Calculated properties

Task: estimate the BEEF-vdW on rescaled rev-vdW-DF2 geometries result for atomic fluorine occupying a subsurface interstice of silicon/titanium-terminated TiSi(210) (axes b < c < a, 1.0 F atoms/nm², most stable site 2.15 to 4.3 Å deep) (remark: the same calculation in rev-vdW-DF2 missed its lab check on pure metals).
Answer: absorption energy E_abs of F referenced to HF(g) − 1/2 H₂(g) (negative when exothermic) 1.99 eV and relative energy vs. surface F 3.46 eV